First-principles data

Compound; Space group; Functional; Volume [Å³/atom]
In₈P₂As₃Sb₃; P3m1, trigonal; DFT (PBE); 31.3